Computed values

- gaseous ZnEt2(py)⁺, doublet, cation of: diethyl(pyridine)zinc: ωB97X-D3(BJ) highest Hirshfeld spin population on one ethyl ligand 0.72, Hirshfeld spin population on the pyridine ligand 0.01
- gaseous ZnEt2(thf)⁺, doublet, cation of: diethyl(tetrahydrofuran)zinc: ωB97X-D3(BJ) highest Hirshfeld spin population on one ethyl ligand 0.70, Hirshfeld spin population on the tetrahydrofuran ligand 0.01